First-principles data

Calculations on a free-standing (001) slab of polar orthorhombic (Pca21) Hf0.5Zr0.5O2 with 6 cation layers (c-axis polar, Hf and Zr planes alternating, (1×2) cell, 2 OH⁻ adsorbed at the positive polar face and 2 H⁺ at the negative polar face, 1 Mg substituted for Hf and 1 O vacancy in each 53 Å² cell, dopants in the first cation layer of the positive polar face) with r2SCAN on r2SCAN+rVV10 geometries (remark: the same calculation in r2SCAN+rVV10 missed its lab check; the doped film is only metastable with the dopants in the middle; includes a rearrangement of a face with the dopants in the middle) yield an E_seg relative to the middle of the film (negative means favorable) of -0.602 eV per Mg.